formula  space group  case  method  remark  result
platinum trifluoride (PtF$_{3}$)  R$\bar{3}$c  -  HSE06 hybrid DFT  doubtful: it relaxed to a cell whose proportions differ from the given one's by over 8%  D(E) averaged from about 0.4 eV below to about 0.4 eV above E$_{F}$ 0.298 states/eV per atom
Au$_{3}$SnSb$_{2}$  Fmmm  -  r²SCAN+SOC  -  D(E) averaged from about 0.4 eV below to about 0.4 eV above E$_{F}$ 0.446 states/eV per atom
Ag$_{10}$PtAu  Fmmm  (100) in-plane biaxial strain of +3%  optB88-vdW  -  D(E) averaged from about 0.4 eV below to about 0.4 eV above E$_{F}$ 0.285 states/eV per atom; average in-plane normal stress (+ tensile, − compressive) 4.655 GPa
InAuCu2Sn8  I4/mmm  -  optB86b-vdW  -  D(E) averaged from about 0.4 eV below to about 0.4 eV above E$_{F}$ 0.445 states/eV per atom
W2GaC  Cm  -  r²SCAN+SOC  -  D(E) averaged from about 0.4 eV below to about 0.4 eV above E$_{F}$ 0.557 states/eV per atom
SrAuZn$_{3}$  Fmm2  -  optPBE-vdW  -  D(E) averaged from about 0.4 eV below to about 0.4 eV above E$_{F}$ 0.494 states/eV per atom
TiYB4  Pmmm  -  DFT (PBEsol)  -  D(E) averaged from about 0.4 eV below to about 0.4 eV above E$_{F}$ 0.245 states/eV per atom; arithmetic mean of the Voigt and Reuss shear moduli 187.6 GPa; aggregate Young's modulus Y (VRH) 432.0 GPa; largest normal-mode wavenumber at the simulation cell's Brillouin-zone center 902.4 cm-1; mixing enthalpy with respect to P6/mmm YB$_{2}$ and P6/mmm TiB$_{2}$ 96.31 meV/atom; isotropic Poisson ratio (VRH) 0.152
Ni$_{5}$PtB$_{6}$  Cm  -  DFT (PBEsol)  -  D(E) averaged from about 0.4 eV below to about 0.4 eV above E$_{F}$ 0.311 states/eV per atom